Calculations on rhombohedral TaNbAuC (space group R-3m) with r2SCAN meta-GGA yield a volume per atom of 15.0 Å³ per atom. Calculations on orthorhombic SrY3Si4 (space group Pmmn) with r2SCAN meta-GGA yield a volume per atom of 23.1 Å³ per atom. Calculations on tetragonal CsRu2Sb2 (space group I4/mmm) with r2SCAN meta-GGA yield a volume per atom of 28.4 Å³ per atom. Calculations on orthorhombic Fe15Cu5Al9 (space group Cmmm) with r2SCAN meta-GGA yield a volume per atom of 12.3 Å³ per atom. Calculations on tetragonal MnSi2 (manganese disilicide) (space group I4/mmm) with r2SCAN meta-GGA yield a volume per atom of 11.6 Å³ per atom. With r2SCAN meta-GGA, we obtain for Heusler Ru2MnSb a volume per atom of 15.0 Å³ per atom. With r2SCAN meta-GGA, we obtain for MoB2O6 (space group P2/c) a volume per atom of 12.6 Å³ per atom. With HSE06 hybrid DFT, we obtain for monoclinic Na12Nb4O15(O2) (space group Cm) a volume per atom of 12.4 Å³ per atom. Calculations on tetragonal Bi2IrO6 (space group P42/mnm) with r2SCAN meta-GGA yield a volume per atom of 14.1 Å³ per atom. With r2SCAN+rVV10, we obtain for trigonal Zr3Ti3Mo4Te3Se7S10 (space group P3) a volume per atom of 22.7 Å³ per atom. Calculations on orthorhombic Mg2InN (space group Cmcm) with r2SCAN meta-GGA yield a volume per atom of 16.8 Å³ per atom. With r2SCAN meta-GGA, we obtain for tetragonal Cr3ZnN (space group P-4m2) a volume per atom of 12.5 Å³ per atom.